DFT results

crystal	space group	case	functional	remark	result
Ga₂AuKTe₄	I-4	-	PBEsol	-	average DOS within approximately ±0.4 eV of the Fermi level 0.255 states/eV per atom
Ga₂CoIr	P4/mmm	Cu_{Co} center, 1 out of 8	r2SCAN	doubtful	energy of substitution 0.5 eV
Na₄KI₅	Immm	Cs_{K} center, 1 out of 5	PET-OMAD-S (machine-learned potential)	-	energy of substitution 0.2 eV
Cu₈AuNi₂ (001)	C2/m	11.0 Å thick film	HSE06	-	E_vac − EF 4.3 eV
Ta5Mo	Cmmm	-	PBEsol+DMFT	-	largest persistent d-electron local moment in the paramagnet 0.085 Bohr magnetons; largest instantaneous d-shell moment m_inst 1.721 Bohr magnetons; quasiparticle mass enhancement factor m*/mb 1.012
SnPbSSe	R3m	Sᵢ⁰ center, vs. pure elements, 32 atoms/cell	HSE06	doubtful: it includes the strain energy of another functional's geometry	formation energy 1.9 eV
Ag6Cu	I4/mmm	Cd substituting for Ag (site 1 of 3), 1 in 30	SOGGA11	-	average DOS within approximately ±0.4 eV of the Fermi level 0.292 states/eV per atom
BeGeN₂	-	(110)-oriented slab, about 7 Å thick, orientation given in the ordered crystal's axes, with magnesium in place of the outermost beryllium	PBEsol	-	avg. NN distance rNN 1.785 Å; height difference Δz between the highest and lowest atoms 6.427 Å; distance from a substituted site to the nearest host atom in the film 1.978 Å